DFT results

When Ge on Al's site next to N on O's site in alpha-Al2O3 in R-3c (charge 0, atom: Al with 1 N at 1.85 Å and 5 O at 1.87 to 2.00 Å, 1.9 Å from the defect) is calculated with HSE06 ΔSCF on r2SCAN geometries (remark: such values missed their lab check, which had only other elements), the core-level Al 2p binding-energy shift (relative to the perfect crystal) is -0.59 eV. We ran r2SCAN ΔSCF on Al on the N site (Al_N) in wurtzite AlN (charge -2, atom: Al with 5 Al at 2.22 to 2.76 Å, part of the defect) (remark: such values missed their lab check, which had only other elements) and found that its core-level Al 2p binding-energy shift (relative to the perfect crystal) is -6.61 eV, its initial-state part of the Al 2p shift (relative to the perfect crystal) is -5.50 eV and its final-state (screening) part of the Al 2p shift (relative to the perfect crystal) is -1.11 eV. We ran PBEsol ΔSCF on HSE06 geometries on an Al atom (bonded to 5 O at 1.79 to 2.04 Å; 1.9 Å into the amorphous Al2O3 from the interface) in a stack of Al2O3 on Si(001) (remark: atoms' shifts narrowly missed their lab check; one small model of the interface; the frozen core made Al's shifts 12% off in test molecules) and found that its core-level Al 2p binding-energy shift (relative to the mean line inside the amorphous Al2O3) is 0.91 eV, its initial-state part of the Al 2p shift (relative to the mean line inside the amorphous Al2O3) is 1.29 eV and its final-state (screening) part of the Al 2p shift (relative to the mean line inside the amorphous Al2O3) is -0.38 eV. We ran HSE06 ΔSCF on an Al atom (bonded to 3 N at 1.85 Å; 2.1 Å from the defect's centre; 1.2 Å into the Al0.25Ga0.75N from the interface at the N face (000-1) of GaN) at an N vacancy (charge +1; 0.9 Å into the GaN from the interface at the N face (000-1) of GaN) in a stack of coherent epitaxial film of Al0.25Ga0.75N on the (0001) surface of GaN (remark: atoms' shifts narrowly missed their lab check; one small model of the interface; the alloy is an ordered stand-in; the frozen core made Al's shifts 12% off in test molecules) and found that its core-level Al 2p binding-energy shift (relative to the mean line inside the Al0.25Ga0.75N without the defect) is 0.86 eV. We ran r2SCAN ΔSCF on an O self-interstitial paired with an Al-for-Ga substitution (O_i–Al_Ga) in InGaZnO4 in No. 10 (Ga and Zn ordered in rows, charge -2, atom: Al with 5 O at 1.74 to 2.12 Å, part of the defect) (remark: such values missed their lab check, which had only other elements) and found that its core-level Al 2p binding-energy shift (relative to Al on Ga's site at charge 0) is -0.98 eV, its initial-state part of the Al 2p shift (relative to Al on Ga's site at charge 0) is -0.98 eV and its final-state (screening) part of the Al 2p shift (relative to Al on Ga's site at charge 0) is 0.00 eV. We ran PBEsol ΔSCF on HSE06 geometries on an Al atom (bonded to 4 O at 1.70 to 1.79 Å; 5.5 Å into the amorphous Al2O3 from the interface) in a stack of amorphous InGaZn4O7 capped with amorphous Al2O3 (remark: atoms' shifts narrowly missed their lab check; one small model of the interface; the frozen core made Al's shifts 12% off in test molecules) and found that its core-level Al 2p binding-energy shift (relative to the mean line inside the amorphous Al2O3) is -0.36 eV, its initial-state part of the Al 2p shift (relative to the mean line inside the amorphous Al2O3) is -0.38 eV and its final-state (screening) part of the Al 2p shift (relative to the mean line inside the amorphous Al2O3) is 0.02 eV. We ran PBEsol ΔSCF on HSE06 geometries on an Al atom (bonded to 6 O at 1.82 to 2.16 Å; 4.1 Å into the amorphous Al2O3 from the interface) in a stack of amorphous Al2O3 on amorphous In3GaZn2O8 (remark: atoms' shifts narrowly missed their lab check; one small model of the interface; the frozen core made Al's shifts 12% off in test molecules) and found that its core-level Al 2p binding-energy shift (relative to the mean line inside the amorphous Al2O3) is -0.02 eV, its initial-state part of the Al 2p shift (relative to the mean line inside the amorphous Al2O3) is 0.01 eV and its final-state (screening) part of the Al 2p shift (relative to the mean line inside the amorphous Al2O3) is -0.03 eV. We ran HSE06 ΔSCF on r2SCAN geometries on an Al vacancy defect (v_Al) in rhombohedral LaAlO3 in No. 167 (charge -3, atom: Al with 6 O at 1.81 to 1.92 Å, 3.8 Å from the defect) (remark: such values missed their lab check, which had only other elements) and found that its core-level Al 2p binding-energy shift (relative to the perfect crystal) is -0.61 eV. When an Al atom (bonded to 4 O at 1.78 to 1.83 Å; 2.2 Å from the defect's centre; 1.2 Å into the amorphous Al2O3 from the interface) at an O vacancy (charge +2; 0.4 Å into the amorphous Al2O3 from the interface) in a stack of amorphous Al2O3 on amorphous InGaZnO4 is calculated with PBEsol ΔSCF on HSE06 geometries (remark: atoms' shifts narrowly missed their lab check; one small model of the interface; includes a wider rearrangement of the stack; atoms move off their sites; the frozen core made Al's shifts 12% off in test molecules), the core-level Al 2p binding-energy shift (relative to the mean line inside the amorphous Al2O3 without the defect) is 0.63 eV, the initial-state part of the Al 2p shift (relative to the mean line inside the amorphous Al2O3 without the defect) is 0.86 eV and the final-state (screening) part of the Al 2p shift (relative to the mean line inside the amorphous Al2O3 without the defect) is -0.23 eV. When an Al atom (bonded to 3 O at 1.71 to 2.20 Å and 1 N at 1.90 Å; 2.5 Å from the defect's centre; 1.0 Å into the amorphous Al2O3 from the interface at the N face (000-1) of Al0.25Ga0.75N) at an O vacancy (charge +2; 1.1 Å into the amorphous Al2O3 from the interface at the N face (000-1) of Al0.25Ga0.75N) in a stack of (0001) Al0.25Ga0.75N capped with Al2O3 is calculated with HSE06 ΔSCF (remark: atoms' shifts narrowly missed their lab check; one small model of the interface; the glass has partly ordered; includes a wider rearrangement of the stack; the frozen core made Al's shifts 12% off in test molecules; not converged with the cell's size), the core-level Al 2p binding-energy shift (relative to the same atom without the defect) is 1.64 eV. When interstitial H paired with an Al-for-Ge substitution (H_i–Al_Ge) in rutile GeO2 in No. 136 (charge 0, atom: Al with 6 O at 1.82 to 1.99 Å, part of the defect) is calculated with HSE06 ΔSCF on r2SCAN geometries (remark: such values missed their lab check, which had only other elements), the core-level Al 2p binding-energy shift (relative to Al on Ge's site at charge -1) is 0.60 eV. When interstitial H paired with a substitutional Al dopant (H_i–Al_C) in diamond (C) (charge 0, atom: Al with 1 H at 1.45 Å and 6 C at 1.72 to 2.34 Å, part of the defect) is calculated with PBEsol ΔSCF on r2SCAN geometries (remark: such values missed their lab check, which had only other elements), the core-level Al 2p binding-energy shift (relative to Al on C's site at charge -1) is 2.36 eV. When an Al atom (bonded to 4 O at 1.73 to 1.80 Å; 2.4 Å from the defect's centre; 0.9 Å into the amorphous Al2O3 from the interface) at interstitial H (charge +1; 0.4 Å into the amorphous Al2O3 from the interface) in a stack of amorphous SiO2 capped with amorphous Al2O3 is calculated with r2SCAN ΔSCF on HSE06 geometries (remark: atoms' shifts narrowly missed their lab check; one small model of the interface; the frozen core made Al's shifts 12% off in test molecules), the core-level Al 2p binding-energy shift (relative to the mean line inside the amorphous Al2O3 without the defect) is 1.08 eV. When a C-for-O substitution paired with an Al-for-Zr substitution (C_O–Al_Zr) in ordered Hf0.5Zr0.5O2 in No. 7 (polar orthorhombic phase, Hf and Zr in alternate (001) planes, charge +3, on the O site with 2 Zr at 2.04 to 2.16 Å and 1 Hf at 2.13 Å, atom: Al with 5 O at 1.80 to 2.33 Å, 1 C at 1.96 Å, 1 Hf at 2.89 Å and 1 Zr at 2.89 Å, part of the defect) is calculated with r2SCAN ΔSCF (remark: such values missed their lab check, which had only other elements), the core-level Al 2p binding-energy shift (relative to Al on Hf's site at charge -1) is -0.35 eV, the initial-state part of the Al 2p shift (relative to Al on Hf's site at charge -1) is -0.30 eV and the final-state (screening) part of the Al 2p shift (relative to Al on Hf's site at charge -1) is -0.05 eV. When a S-for-O substitution paired with an Al-for-Si substitution (S_O–Al_Si) in quartz (SiO2) in No. 154 (charge +1, atom: Al with 4 O at 1.68 to 1.96 Å, part of the defect) is calculated with PBEsol ΔSCF on r2SCAN geometries (remark: such values missed their lab check, which had only other elements), the core-level Al 2p binding-energy shift (relative to Al on Si's site at charge -1) is 3.65 eV. We ran LAK ΔSCF on r2SCAN geometries on an Al atom (bonded to 8 Ti at 2.79 to 3.01 Å and 1 Hf at 3.12 Å; in the electrode's outer plane) in a stack of monoclinic HfO2(001) film with Ti3AlC(001) top and bottom electrodes (remark: atoms' shifts narrowly missed their lab check; one small model of the interface; the stack's own moments are left out; the frozen core made Al's shifts 12% off in test molecules) and found that its core-level Al 2p binding-energy shift (relative to the mean line inside the electrode) is -0.04 eV. When an Al atom (bonded to 4 O at 1.73 to 1.81 Å; 1.8 Å from the defect's centre; 1.5 Å into the amorphous Al2O3 from the interface at the Ga face (0001) of GaN) at an O vacancy (charge +2; 2.7 Å into the amorphous Al2O3 from the interface at the Ga face (0001) of GaN) in a stack of (0001) GaN capped with Al2O3 is calculated with PBEsol ΔSCF on HSE06 geometries (remark: atoms' shifts narrowly missed their lab check; one small model of the interface; the glass has partly ordered; includes a wider rearrangement of the stack; atoms move off their sites; the frozen core made Al's shifts 12% off in test molecules), the core-level Al 2p binding-energy shift (relative to the same atom without the defect) is 0.23 eV, the initial-state part of the Al 2p shift (relative to the same atom without the defect) is 0.27 eV and the final-state (screening) part of the Al 2p shift (relative to the same atom without the defect) is -0.04 eV. We ran HSE06 ΔSCF on an Al atom (bonded to 4 O at 1.74 to 1.79 Å; 4.9 Å into the amorphous Al2O3 from the interface) in a stack of Al2O3-on-germanium system with (001) substrate orientation (remark: atoms' shifts narrowly missed their lab check; one small model of the interface; the frozen core made Al's shifts 12% off in test molecules) and found that its core-level Al 2p binding-energy shift (relative to the mean line inside the amorphous Al2O3) is -0.02 eV. When an Al atom (bonded to 4 O at 1.72 to 1.83 Å; 5.0 Å into the amorphous Al2O3 from the electrode's outer plane) in a stack of amorphous Al2O3 capacitor with Mo(110) electrodes and 6.2 excess O atoms per nm² is calculated with LAK ΔSCF on r2SCAN geometries (remark: atoms' shifts narrowly missed their lab check; one small model of the interface; the stack has a lower, rebuilt form; the shift's zero is unsure by a few tenths of an eV; the frozen core made Al's shifts 12% off in test molecules), the core-level Al 2p binding-energy shift (relative to the mean line 3 to 5.5 Å from the metal in the amorphous Al2O3) is -0.16 eV. When an Al atom (bonded to 3 O at 1.70 to 1.84 Å and 1 N at 1.86 Å; 0.8 Å into the amorphous Al2SiO5 from the interface at the N face (000-1) of GaN) in a stack of (0001) GaN capped with Al2SiO5 is calculated with r2SCAN ΔSCF on HSE06 geometries (remark: atoms' shifts narrowly missed their lab check; one small model of the interface; the frozen core made Al's shifts 12% off in test molecules), the core-level Al 2p binding-energy shift (relative to the mean line inside the amorphous Al2SiO5) is -0.88 eV. We ran r2SCAN ΔSCF on HSE06 geometries on an Al atom (bonded to 3 O at 1.81 to 1.86 Å and 1 Hf at 2.99 Å; 1.6 Å from the defect's centre; 0.2 Å into the amorphous HfO2 from the interface) at an O vacancy (charge -1; spin moment 1 μB; 1.7 Å into the amorphous HfO2 from the interface) in a stack of amorphous Al2O3 capped with amorphous HfO2 (remark: atoms' shifts narrowly missed their lab check; one small model of the interface; the mean of any spin-split line; includes a wider rearrangement of the stack; the frozen core made Al's shifts 12% off in test molecules; the band offset between the layers probably has the wrong sign) and found that its core-level Al 2p binding-energy shift (relative to the mean line inside the amorphous Al2O3 without the defect) is -1.33 eV. We ran PBEsol ΔSCF on r2SCAN geometries on an Al atom (bonded to 4 O at 1.73 to 1.79 Å; 5.0 Å into the amorphous Al2O3 from the electrode's outer plane) in a stack of amorphous Al2O3 film with TiN(001) top and bottom electrodes and 5.2 × 10¹⁴ cm⁻² of extra oxygen (remark: atoms' shifts narrowly missed their lab check; one small model of the interface; the stack has a lower, rebuilt form; the shift's zero is unsure by a few tenths of an eV; the frozen core made Al's shifts 12% off in test molecules) and found that its core-level Al 2p binding-energy shift (relative to the mean line 3 to 5.5 Å from the metal in the amorphous Al2O3) is 0.59 eV, its initial-state part of the Al 2p shift (relative to the mean line 3 to 5.5 Å from the metal in the amorphous Al2O3) is 0.42 eV and its final-state (screening) part of the Al 2p shift (relative to the mean line 3 to 5.5 Å from the metal in the amorphous Al2O3) is 0.17 eV. We ran r2SCAN ΔSCF on a Nb-for-Sn substitution paired with an Al-for-Sn substitution (Nb_Sn–Al_Sn) in rutile SnO2 (charge 0, atom: Al with 6 O at 1.91 to 2.09 Å, part of the defect) (remark: such values missed their lab check, which had only other elements) and found that its core-level Al 2p binding-energy shift (relative to Al on Sn's site at charge -1) is 0.75 eV, its initial-state part of the Al 2p shift (relative to Al on Sn's site at charge -1) is 0.78 eV and its final-state (screening) part of the Al 2p shift (relative to Al on Sn's site at charge -1) is -0.03 eV. When an Al atom (bonded to 5 O at 1.82 to 1.95 Å; 2.9 Å into the amorphous Al2O3 from the interface) in a stack of amorphous Al2O3 on the (001) surface of SnO is calculated with HSE06 ΔSCF on HSE06+D3(BJ) geometries (remark: atoms' shifts narrowly missed their lab check; one small model of the interface; the frozen core made Al's shifts 12% off in test molecules), the core-level Al 2p binding-energy shift (relative to the mean line inside the amorphous Al2O3) is 0.87 eV. When a N vacancy defect paired with an Al-for-Si substitution (v_N–Al_Si) in Si2N2O in No. 36 (charge 0, atom: Al with 1 O at 1.67 Å and 2 N at 1.78 Å, part of the defect) is calculated with PBEsol ΔSCF on r2SCAN geometries (remark: such values missed their lab check, which had only other elements), the core-level Al 2p binding-energy shift (relative to Al on Si's site at charge -1) is 1.62 eV.